| Crystal | Symmetry | Case | Theory | Remark | Formation enthalpy [eV atom⁻¹] |
|---|---|---|---|---|---|
| Rb4Mg4Bi3As | I4mm | - | hybrid DFT (HSE06) | - | -0.6 |
| MgAuO2 | Cmmm | - | SevenNet-0 (machine-learned potential) | - | -1.4 |
| AlInGa2O6 | P31 | - | MACE-MPA-0 (machine-learned potential) | - | -2.1 |
| W2SO5 | P4mm | - | DFT (r2SCAN) | - | -1.9 |
| HfZrTaS6 | P312 | - | HSE06+D3(BJ) | doubtful: it includes the strain energy of another functional's geometry | -1.6 |
| AgAlO2 | I-42d | - | DFT (PBEsol) | - | -1.9 |
| Ag2Cu3 | P4/mmm | - | DFT (r2SCAN) | - | 0.1 |
| Sc4In3AlN8 | R3m | - | DFT (r2SCAN) | - | -1.2 |
| ScGe2 | Cmcm | - | BEEF-vdW | doubtful: it includes the strain energy of another functional's geometry | -0.5 |
| SnSi | Cm | - | hybrid DFT (HSE06) | doubtful: it includes the strain energy of another functional's geometry | 0.2 |
| TaTiMoPt | I4/mmm | - | hybrid DFT (HSE06) | - | -0.6 |
| Y3NiIn2Ga3 | P-62m | - | BEEF-vdW | doubtful: it includes the strain energy of another functional's geometry | -0.5 |
| Pd2SeS3 | Pc | 2D slab, 1 layer | r²SCAN+rVV10 | - | -0.3 |
| CsPbBr3 | Cmcm | - | DFT (r2SCAN) | - | -1.6 |
| FeCo4Ni8 | C2/m | - | PET-OMat-S (machine-learned potential) | - | 0.0 |
| Cd5STe4 | Cm | - | hybrid DFT (HSE06) | - | -0.6 |